Computed values

Within DFT-r2SCAN, CuSeF6 (P-1) is found to have a net magnetic moment μ of 0.00 μB/atom.
Within r2SCAN+U, CrLiO4Pb (#74) is found to have a net magnetic moment μ of 0.00 μB/atom.